First-principles data

Be-doped rock-salt MgO (8 Be replacing Mg in 16 formula units), one special quasirandom structure, stress-free, space group P1
functional: DD-PBE0 on r²SCAN+rVV10 geometries
remark: not checked against measurements; the rock-salt cell is probably only metastable
computed energy gap: 7.62 eV

tetragonal ZrO2:Te (P42/nmc, Te at 12.5% of cations), fully relaxed, single Zr28Te4O64 SQS
functional: HSE06 on r²SCAN+rVV10 geometries
remark: not checked against measurements
computed energy gap (counting any defect levels): 4.34 eV

zinc blende Ga0.75Sc0.25N with compensating vacancies on 2.08% of the cation sites and compensating vacancies on 2.08% of the N sites, stress-free, one quasi-random Ga35Sc12N47 cell
functional: HSE06 on r²SCAN+rVV10 geometries
remark: this method missed its lab check
computed energy gap (counting any defect levels): 1.75 eV

(001)-oriented TiO2/SiO2 superlattice in the rutile structure, C2/m phase, 5/1 cation-layer periodicity, no external stress
functional: PBEsol
remark: not checked against measurements
computed energy gap: 1.77 eV

Sr-doped tetragonal (P42/nmc) HfO2 with Sr on 6.25% of cation sites and compensating vacancies on 3.12% of O sites, in-plane lattice fixed to the polar phase's (001) plane at 0% biaxial strain, most stable orientation of this phase, one Hf30Sr2O62 special quasirandom structure
functional: HSE06 on r²SCAN+rVV10 geometries
remark: not checked against measurements; the tetragonal cell is distorted, and is tetragonal only on average
computed energy gap (counting any defect levels): 5.81 eV

rutile TiO2 with 1 Ga for Ti and 1 Cl for O in 8 formula units, lowest arrangement found, stress-free, space group Cm
functional: r²SCAN+rVV10
remark: not checked against measurements
computed energy gap: 2.50 eV

rock salt AlN with Mg on 16.7% of the cation sites and Ti on 16.7% of the cation sites, stress-free, one quasi-random Al32Mg8Ti8N48 cell
functional: HSE06 on r²SCAN+rVV10 geometries
remark: this method missed its lab check
computed energy gap (counting any defect levels): 2.10 eV

B-substituted m-phase Hf0.5Zr0.5O2 (P21/c) with a B cation fraction of 12.5% and a compensating O-vacancy fraction of 3.12%, fully relaxed, single Hf14Zr14B4O62 SQS
functional: HSE06 on r²SCAN+rVV10 geometries
remark: not checked against measurements
computed energy gap (counting any defect levels): 5.38 eV

wurtzite GaN with Mg on 8.33% of the cation sites and Si on 8.33% of the cation sites, stress-free, one quasi-random Ga40Mg4Si4N48 cell, lowest unconstrained path found for polarization reversal in 48 formula units
functional: HSE06 on r²SCAN+rVV10 geometries
computed energy gap (at the transition state): 3.08 eV

polar o-HfO2 with 12.5% of the cations replaced by Sc and 3.12% of the O sites left vacant as compensation, (001) epitaxial film, -2% biaxial strain, alloy modeled by one Hf28Sc4O62 SQS
functional: HSE06 on r²SCAN+rVV10 geometries
remark: not checked against measurements
computed energy gap (counting any defect levels): 5.39 eV

NaCl-type Al0.67Sc0.33N with Ti on 18.8% of cation sites, compensated by 6.25% cation-site vacancies, fully relaxed, single Al20Sc16Ti9N48 SQS
functional: HSE06 on r²SCAN+rVV10 geometries
remark: this method missed its lab check
computed energy gap (counting any defect levels): 1.14 eV

Ca/Ti co-substituted wurtzite GaN with cation-site fractions of 16.7% Ca and 16.7% Ti, (0001) epitaxial film, -2% biaxial strain, alloy modeled by one Ga32Ca8Ti8N48 SQS
functional: r²SCAN
remark: the same calculation in HSE06 missed its lab check
computed energy gap (counting any defect levels): 1.72 eV

rutile cell of 8 TiO2 formula units in which 1 Ga and 1 V occupy Ti sites, lowest-energy configuration found, zero stress, space group P1
functional: HSE06 on r²SCAN+rVV10 geometries
remark: not checked against measurements
computed energy gap: 3.12 eV

wurtzite GaN with Mg on 16.7% of the cation sites and Zr on 16.7% of the cation sites, (0001) film at +2% biaxial strain, one quasi-random Ga32Mg8Zr8N48 cell
functional: r²SCAN
remark: the same calculation in HSE06 missed its lab check
computed energy gap (counting any defect levels): 2.03 eV

vacancy-compensated Ca-substituted B1-Al0.75Sc0.25N (dopant cation fraction 6.25%, 2.08% of N sites empty), fully relaxed, single Al33Sc12Ca3N47 SQS
functional: PBEsol
remark: the same calculation in HSE06 missed its lab check
computed energy gap (counting any defect levels): 0.59 eV

rock-salt MgO with 5 Be for Mg in 16 formula units, lowest arrangement found, stress-free, space group P1
functional: PBEsol
remark: not checked against measurements; the rock-salt cell is probably only metastable
computed energy gap: 4.54 eV

tetragonal HfO2:Ce (P42/nmc, Ce at 12.5% of cations), fully relaxed, single Hf28Ce4O64 SQS
functional: r²SCAN
remark: not checked against measurements; the tetragonal cell is distorted, and is tetragonal only on average
computed energy gap (counting any defect levels): 2.23 eV

(Al, H) co-doped rutile TiO2 (1 Ti-site Al and 1 interstitial H in 8 f.u.), lowest-energy configuration found, zero stress, space group P1
functional: HSE06 on r²SCAN+rVV10 geometries
remark: not checked against measurements
computed energy gap: 3.72 eV

polar orthorhombic (Pca21) HfO2 with La on 12.5% of the cation sites and Nb on 12.5% of the cation sites, stress-free, one quasi-random Hf24La4Nb4O64 cell, uniform polarization reversal through the tetragonal structure
functional: HSE06 on r²SCAN+rVV10 geometries
computed energy gap (at the transition state): 4.63 eV

wurtzite Al0.75Sc0.25N with titanium substituted on 12.5% of cation sites and a compensating cation-vacancy concentration of 4.17% of cation sites, fully relaxed, single Al28Sc12Ti6N48 SQS
functional: HSE06
remark: this method missed its lab check
computed energy gap (counting any defect levels): 3.38 eV

tetragonal (P42/nmc) ZrO2 with Ag on 6.25% of the cation sites and compensating vacancies on 4.69% of the O sites, stress-free, one quasi-random Zr30Ag2O61 cell
functional: r²SCAN+rVV10
remark: not checked against measurements
computed energy gap (counting any defect levels): 3.11 eV

Sc-doped layered hexagonal AlN (25% of cation sites, layers held flat), Al36Sc12N48 SQS supercell, one configuration, coherent with wurtzite (0001) at -2% biaxial strain
functional: PBEsol
remark: the same calculation in HSE06 missed its lab check
computed energy gap (counting any defect levels): 1.63 eV

orthorhombic Pca2₁ Hf0.5Zr0.5O2, (001) film, in-plane biaxial strain +3%, a single quasi-random Hf16Zr16O64 configuration, best (lowest) unconstrained path found for reversing P in 32 f.u.
functional: HSE06 on r²SCAN+rVV10 geometries
computed energy gap (at the transition state): 5.77 eV

P21/c HfO2, in-plane lattice fixed to the polar phase's (011) plane at -3% biaxial strain, most stable orientation of this phase
functional: LDA
remark: not checked against measurements
computed energy gap: 4.12 eV

wurtzite-type GaN with scandium substituted on 41.7% of the cation sites, (0001)-oriented film at +2% epitaxial strain, biaxial, one Ga28Sc20N48 special quasirandom structure, uniform switching through the hexagonal layered (h-BN-type) phase
functional: HSE06 on r²SCAN+rVV10 geometries
computed energy gap (at the transition state): 2.90 eV

(La, Ta) co-doped monoclinic HfO2 (P21/c) with 3.12% La and 3.12% Ta on the cation sites, fully relaxed, single Hf30LaTaO64 SQS
functional: r²SCAN
remark: not checked against measurements
computed energy gap (counting any defect levels): 4.09 eV

anatase-phase TiO2 with 1 Ti replaced by Ba and 2 O replaced by F in a cell of 8 formula units, stress-free P-42m cell, most stable atomic arrangement found
functional: LDA
remark: not checked against measurements
computed energy gap: 1.96 eV

perovskite CaHfO3, (001) film at -3% biaxial strain, space group P21/m
functional: DD-PBE0 on r²SCAN+rVV10 geometries
remark: not checked against measurements
computed energy gap: 6.65 eV

wurtzite-type BeO with magnesium substituted on 16.7% of the cation sites, fully relaxed, single Be40Mg8O48 SQS
functional: HSE06
remark: this method missed its lab check
computed energy gap (counting any defect levels): 8.18 eV

Al-substituted perovskite CaTiO3 (1 Al_Ti + 1 H_i per 8 f.u.), lowest-energy configuration found, zero stress, space group P1
functional: DD-PBE0 on r²SCAN+rVV10 geometries
remark: not checked against measurements
computed energy gap: 3.98 eV

planar-constrained hexagonal h-AlN with 16.7% of the cations replaced by Zn and 8.33% by V, fully relaxed, single Al36Zn8V4N48 SQS
functional: HSE06 on r²SCAN+rVV10 geometries
remark: this method missed its lab check; a structure has almost no gap, so the k-mesh may be too coarse
computed energy gap (counting any defect levels): 0.49 eV

anatase TiO2:Sn (2 Sn_Ti per 8 f.u.), stress-free C2/m structure, one SQS configuration
functional: LDA
remark: not checked against measurements
computed energy gap: 2.26 eV